compound; symmetry; system; theory; remark; result
dehydrated amorphous SiO2 surface exposing strained silicon atoms and bearing 1.4 free OH groups per square nanometer; -; N atom (bonded to H and 2 C, and to Si of the surface) of intact adsorbed HNMe2, at a coverage of 0.69/nm²; r2SCAN+rVV10; "one small patch, and a learned potential made the glass; the surface is metastable, as it has a lower form"; "bond distance R(N–H) 1.02 angstrom; bond distance R(N–C) 1.49 angstrom; N–Si bond length to the surface 1.90 angstrom; height z (z = 0 at the top heavy atom of the adsorbate-free surface) 0.3 angstrom"
the reaction hfac* → CF3C(O)CC(CF3)O* + H* on Al-terminated θ-CuAl2(001); -; hfac: hexafluoroacetylacetonate; RPBE//rev-vdW-DF2; "the surface itself rearranges; the saddle has no imaginary mode on a rigid slab; a much lower path may exist"; energy barrier for the surface reaction from the adsorbed initial state 2.04 eV
L12 TaRh3; Pm-3m; r2SCAN structure; r2SCAN + Boltzmann transport with a constant relaxation time; this method missed its lab check on Hall coefficients for a constant mean free path; ordinary Hall coefficient R0 in the weak-field limit at 295 K (negative for electron-like carriers) 2.87 ×10⁻¹⁰ m³/C
the reaction Ta((CH3)3CN)(N(CH3)2)3* → Ta(N(CH3)2)3* + (CH3)3CN* on Si-terminated TaSi2(10-12); -; -; RPBE//rev-vdW-DF2; this method puts whole depositions too far uphill; reaction energy at infinite separation of the adsorbed species -1.01 eV